crystal  space group  functional  unsigned longitudinal piezoelectric modulus d in the c direction [pC/N]
In2AlN3  Cmc21  r²SCAN, for one domain at 0 K  7.4
orthorhombic Sm₃GaS₆  Cmc2₁, no. 36  r²SCAN, for one domain at 0 K  1.2
cubic La₃Cu₃Bi₄  I-43d, no. 220  r²SCAN, for one domain at 0 K  0.0
Ca3Ge9B36C  R3m  r²SCAN, for one domain at 0 K  0.0
enargite-type copper thiophosphate  -  PBEsol, for one domain at 0 K  1.6
CuAlSiO4  R3c  r²SCAN, for one domain at 0 K  4.9
orthorhombic Li₂ZnSnS₄  Pmn2₁, no. 31  r²SCAN, for one domain at 0 K  4.9